DFT results

aqueous half-reaction [MoOCl2(H2O)3] + H⁺ + e⁻ ⇌ [MoCl2(OH)(H2O)3]
functional: ωB97M-V/SMD//B3LYP-D4 with 12 explicit outer waters
remark: the method's mean absolute error on like measurements is 0.19 V
standard half-cell reduction potential versus SHE: 0.22 V

aqueous half-reaction [Mn(NH3)(H2O)5]³⁺ + H2O + e⁻ ⇌ [Mn(NH3)(H2O)6]²⁺
functional: PBE0-D3(BJ)/SMD//B3LYP-D4 with no outer waters and a literature proton hydration energy
remark: the same calculation in ωB97M-V/SMD missed its lab check; the method's mean absolute error on like measurements is 0.38 V
standard half-cell reduction potential versus SHE: 1.70 V

the aqueous half-reaction [VO2Cl(OH)]⁻ + H2O + H⁺ + e⁻ ⇌ [VOCl(OH)2(H2O)]⁻
functional: r2SCAN-D4/SMD//B3LYP-D4 with 12 explicit outer waters
remark: the method's mean absolute error on like measurements is 0.30 V
standard half-cell reduction potential versus SHE: 0.14 V

aqueous half-reaction [IrCl(H2O)5]³⁺ + e⁻ ⇌ [IrCl(H2O)5]²⁺
functional: ωB97M-V/SMD//B3LYP-D4 with 12 explicit outer waters
remark: the method's mean absolute error on like measurements is 0.19 V
standard half-cell reduction potential versus SHE: 2.07 V

aqueous half-reaction [RuOF4(H2O)] + 2 e⁻ ⇌ [RuF4(OH)2]²⁻
functional: ωB97M-V/C-PCM//B3LYP-D4 with no outer waters and a literature proton hydration energy
remark: the same calculation in ωB97M-V/SMD missed its lab check
standard half-cell reduction potential versus SHE: 1.97 V

half-reaction [SnCl3(H2O)3]⁺(aq) + 2 e⁻ → [SnCl3]⁻(aq) + 3 H2O
functional: LC-ωPBE-D3(BJ)/SMD//B3LYP-D4 with no outer waters and a literature proton hydration energy
remark: the same calculation in ωB97M-V/SMD missed its lab check; the method's mean absolute error on like measurements is 0.44 V
standard half-cell reduction potential versus SHE: 0.47 V

aqueous half-reaction [MnO3(OH)] + e⁻ ⇌ [MnO3(OH)]⁻
functional: ωB97M-V/C-PCM//B3LYP-D4 with no outer waters and a literature proton hydration energy
remark: the same calculation in ωB97M-V/SMD missed its lab check
standard half-cell reduction potential versus SHE: 2.10 V

the aqueous half-reaction [WO3(OH)]⁻ + 2 H2O + H⁺ + e⁻ ⇌ [WO(OH)4(H2O)]⁻
functional: ωB97M-V/SMD//B3LYP-D4 with 12 explicit outer waters
remark: the method's mean absolute error on like measurements is 0.19 V
standard half-cell reduction potential versus SHE: -0.41 V

electrode reaction [SbCl2(OH)4]⁻ + 2 H⁺ + 2 e⁻ = [SbCl2(OH)2]⁻ + 2 H2O in water
functional: ωB97M-V/SMD//B3LYP-D4 with 12 explicit outer waters
remark: the method's mean absolute error on like measurements is 0.19 V
standard half-cell reduction potential versus SHE: 0.65 V

aqueous half-reaction [MoOCl2(OH)(H2O)2] + e⁻ ⇌ [MoCl2(OH)3(H2O)]⁻
functional: r2SCAN-D4/SMD//B3LYP-D4 with no outer waters and a literature proton hydration energy
remark: the same calculation in ωB97M-V/SMD missed its lab check; the method's mean absolute error on like measurements is 0.26 V
standard half-cell reduction potential versus SHE: -0.39 V

aqueous half-reaction [VO2(H2O)4]⁺ + e⁻ ⇌ [VO(OH)2(H2O)2] + H2O
functional: LC-ωPBE-D3(BJ)/SMD//B3LYP-D4 with no outer waters and a literature proton hydration energy
remark: the same calculation in ωB97M-V/SMD missed its lab check; the method's mean absolute error on like measurements is 0.44 V
standard half-cell reduction potential versus SHE: 1.01 V

aqueous half-reaction [SnCl(OH)3(H2O)2] + 2 H⁺ + 2 e⁻ ⇌ [SnCl(OH)(H2O)2] + 2 H2O
functional: ωB97M-V/SMD//B3LYP-D4 with 12 explicit outer waters
remark: the method's mean absolute error on like measurements is 0.19 V
standard half-cell reduction potential versus SHE: 0.11 V

the aqueous half-reaction [SbF2(OH)4]⁻ + 2 H⁺ + 2 e⁻ ⇌ [SbF2(OH)2]⁻ + 2 H2O
functional: LC-ωPBE-D3(BJ)/SMD//B3LYP-D4 with no outer waters
remark: the same calculation in ωB97M-V/SMD missed its lab check; the method's mean absolute error on like measurements is 0.44 V
standard half-cell reduction potential versus SHE: 0.46 V

the aqueous half-reaction [CeF3(H2O)5]⁺ + e⁻ ⇌ [CeF3(H2O)3] + 2 H2O
functional: LC-ωPBE-D3(BJ)/SMD//B3LYP-D4 with no outer waters and a literature proton hydration energy
remark: the same calculation in ωB97M-V/SMD missed its lab check; the method's mean absolute error on like measurements is 0.44 V
standard half-cell reduction potential versus SHE: 1.51 V

aqueous half-reaction [Mn(HO2)(H2O)5]²⁺ + e⁻ ⇌ [Mn(HO2)(H2O)5]⁺, ligand, in any protonation state: peroxide
functional: PBE0-D3(BJ)/SMD//B3LYP-D4 with no outer waters and a literature proton hydration energy
remark: the same calculation in ωB97M-V/SMD missed its lab check; the method's mean absolute error on like measurements is 0.38 V; spin-contaminated
standard half-cell reduction potential versus SHE: 0.91 V

aqueous half-reaction [Cu(NO2)(H2O)5]⁺ + e⁻ ⇌ [Cu(NO2)(H2O)3] + 2 H2O, ligand, in any protonation state: nitrite
functional: r2SCAN-D4/SMD//B3LYP-D4 with no outer waters and a literature proton hydration energy
remark: the same calculation in ωB97M-V/SMD missed its lab check; the method's mean absolute error on like measurements is 0.26 V
standard half-cell reduction potential versus SHE: 0.25 V

aqueous half-reaction [Co(NO3)(H2O)5]²⁺ + e⁻ ⇌ [Co(NO3)(H2O)5]⁺, ligand, in any protonation state: nitrate
functional: PBE0-D3(BJ)/SMD//B3LYP-D4 with 12 explicit outer waters
remark: the method's mean absolute error on like measurements is 0.19 V
standard half-cell reduction potential versus SHE: 2.01 V

single-electron reduction of the [FeF2(H2O)4]⁺ cation to its neutral form in water
functional: PBE0-D3(BJ)/SMD//B3LYP-D4 with 12 explicit outer waters
remark: the method's mean absolute error on like measurements is 0.19 V
standard half-cell reduction potential versus SHE: 0.60 V

aqueous half-reaction [RuF2(OH)2(H2O)2] + H⁺ + e⁻ ⇌ [RuF2(OH)(H2O)3]
functional: ωB97M-V/SMD//B3LYP-D4 with no outer waters
remark: this method missed its lab check; the method's mean absolute error on like measurements is 0.49 V
standard half-cell reduction potential versus SHE: 0.85 V

aqueous half-reaction [Cu(CH3O3S)(H2O)5]⁺ + e⁻ ⇌ [Cu(CH3O3S)(H2O)3] + 2 H2O, ligand, in any protonation state: methanesulfonate
functional: r2SCAN-D4/SMD//B3LYP-D4 with 12 explicit outer waters
remark: the method's mean absolute error on like measurements is 0.30 V
standard half-cell reduction potential versus SHE: -0.08 V

the aqueous half-reaction [MoO4]²⁻ + 2 H2O + H⁺ + e⁻ ⇌ [MoO(OH)5]²⁻
functional: ωB97M-V/SMD//B3LYP-D4 with no outer waters
remark: this method missed its lab check; the method's mean absolute error on like measurements is 0.49 V
standard half-cell reduction potential versus SHE: -0.81 V

aqueous half-reaction [Sn(H2PO4)(OH)3(H2O)2] + 2 H⁺ + 2 e⁻ ⇌ [Sn(HPO4)(H2O)3] + 2 H2O, ligand, in any protonation state: phosphate
functional: ωB97M-V/SMD//B3LYP-D4 with 12 explicit outer waters plus a DLPNO-CCSD(T) correction found without them
remark: the method's mean absolute error on like measurements is 0.09 V
standard half-cell reduction potential versus SHE: 0.07 V

aqueous half-reaction [MoO2Cl2(OH)(H2O)]⁻ + e⁻ ⇌ [MoO2Cl2(OH)]²⁻ + H2O
functional: ωB97M-V/C-PCM//B3LYP-D4 with no outer waters and a literature proton hydration energy
remark: the same calculation in ωB97M-V/SMD missed its lab check
standard half-cell reduction potential versus SHE: -0.22 V

aqueous half-reaction [SnF4(OH)2]²⁻ + 2 H⁺ + 2 e⁻ ⇌ [SnF4]²⁻ + 2 H2O
functional: r2SCAN-D4/SMD//B3LYP-D4 with no outer waters
remark: the same calculation in ωB97M-V/SMD missed its lab check; the method's mean absolute error on like measurements is 0.26 V
standard half-cell reduction potential versus SHE: -0.18 V